Calculated properties

[r2SCAN meta-GGA] Mo3Ta (space group Immm, orthorhombic): magnetic moment = 0.0 Bohr magnetons per atom
[r²SCAN's bands fitted to HSE06's (with spin-orbit coupling)] La2CaC6 (space group P2_1/c, monoclinic), temperature: 900, bands: hse06, carriers: electrons, doping: 19: E_CBM − E_VBM of the bands used (HSE06+SOC) = 2.21 eV
[HSE06 hybrid DFT] Cd3Mg7Se2S8 (space group P3m1, trigonal): calculated minimum direct energy gap = 2.08 eV
[r2SCAN meta-GGA] Ti3MnPb4O12 (space group I4mm, tetragonal): bulk modulus B = 88 GPa
[Boltzmann equation in the hybrid HSE06] ZnSi8S (space group R3m, rhombohedral), temperature: 300: directionally averaged HSE06 κL at 300 K = 19.2 W m-1 K-1, phonon thermal conductivity κph in the direction where it is lowest, from the Boltzmann equation with HSE06 at 300 K = 8.25 W m-1 K-1, anisotropy factor κ_lat(max)/κ_lat(min) at T = 300 K from the BTE with the HSE06 hybrid functional = 3.00, HSE06-BTE average phonon linewidth normalized by frequency at 300 K = 0.80 %, HSE06 BTE fraction of phonon thermal conductivity arising from intermode tunneling at 300 K = 0.86 %
[Meep, on r²SCAN with the gap of HSE06] Bi2SeS2 (space group R-3m, rhombohedral): wire-grid polarizer extinction ratio at 365 nm = 49.4 dB, WGP transmittance at 365 nm = 57 %
[r²SCAN+rVV10] InGa2N3 (space group Imm2), temperature: 300: κL along the highest-κ direction at 300 K (r2SCAN, BTE) = 103.56 W m-1 K-1, Tr(κL)/3 of the isotopically pure material at 300 K (BTE, r2SCAN functional) = 92.60 W m-1 K-1, Γ_4ph/Γ_total of heat-carrying phonons at 300 K (r2SCAN, BTE) = 4.3 %, phonon mean free path at 50% cumulative lattice thermal conductivity at 300 K (BTE, r2SCAN) = 225.6 nm, phononic thermal conductivity κph parallel to the crystallographic a axis at 300 K from the BTE at the r2SCAN level = 103.56 W m-1 K-1, BTE-calculated b-direction phonon thermal conductivity κph at 300 K in r2SCAN = 72.99 W m-1 K-1
[revTPSS] Ga2Al3 (space group R-3m): D_calc = 4.45 g cm⁻³, total DOS at the Fermi energy = 0.39 per eV per atom
[HSE06 hybrid DFT] Sc3AsSe3 (space group I4132): calculated VBM–CBM gap = 0.6 eV
[r²SCAN+rVV10] 3R-MoS2 (space group R3m, rhombohedral): D_calc = 4.91 g cm⁻³, E_hull (compound itself excluded from the hull) = -258 meV atom⁻¹, cohesive energy (E_coh) = 5.04 eV per atom [experiment: density = 5.0098 g/cm³ (3R, single crystal); MoS2 (P63/mmc): cohesive energy = 5.18 eV per atom]
[DD-r²SCANH with spin-orbit coupling] TiSe2O6 (space group P2_1/c, monoclinic): calculated VBM–CBM gap = 4.7 eV
[r2SCAN meta-GGA] PbW2Re2O12 (space group Fmmm), (131) surface: surface energy σ = 0.9 J/m2
[r2SCAN meta-GGA] SrC6H (space group P-6m2, hexagonal): volume per atom = 11 Å3/atom
[perturbation theory (r²SCAN)] ZnCdSb4 (space group F222, orthorhombic), temperature: 600, bands: hse06, carriers: electrons, doping: 19: high-frequency dielectric constant used as input to AMSET = 22.6
[r2SCAN meta-GGA] wurtzite LiF: maximum thickness-extensional electromechanical coupling k_t² = 24.9 %, maximum longitudinal piezoelectric strain coefficient = 31.3 pC/N, maximum longitudinal piezoelectric stress coefficient = 0.98 C/m², largest thin-film transverse piezoelectric coefficient e31,f = 1.04 C/m², g33,max = 377.5 mV m/N, maximum piezoelectric energy-harvesting FOM (e31,f)²/(ε_0ε_r) = 19.8 GPa
[r²SCAN+rVV10] AlAgSe2 (space group Pna2_1, orthorhombic): magnetic moment = 0.0 Bohr magnetons per atom
[r²SCAN+rVV10] KSb3S5 (space group P2_1/c, monoclinic): calculated minimum direct energy gap = 1.84 eV
[r2SCAN meta-GGA] OsZrSb(331) surface (space group F-43m, cubic): surface energy σ = 1.5 J/m2
[r²SCAN+rVV10] Ge4Te3Se (space group P2/c, monoclinic): D_calc = 6.04 g cm⁻³, E_hull (compound itself excluded from the hull) = 60 meV atom⁻¹, cohesive energy (E_coh) = 3.36 eV per atom
[r²SCAN+rVV10] TmCaNaS3 (space group Imm2, orthorhombic): bulk modulus B = 63 GPa
[r2SCAN meta-GGA] Au2Cu3Ba (space group P6/mmm, hexagonal): volume per atom = 19 Å3/atom
[r2SCAN meta-GGA] SnAgCu4 (space group F-43m, cubic): volume per atom = 14 Å3/atom
[r²SCAN, for the best-conducting or the mean polarisation] Y2TeI2 (space group R-3m, rhombohedral): lowest plasmon energy for the electric field along the most conductive direction or averaged over directions = 2.41 eV
[r2SCAN meta-GGA] InHo (space group Pm-3m, cubic): average interband ε2 from 800 to 2500 nm = 29.1, average C_abs/V of a small sphere in water (λ = 700–1350 nm) = 3.5 μm² per μm³, average C_abs/V of a small sphere in water (λ = 400–700 nm) = 13.2 μm² per μm³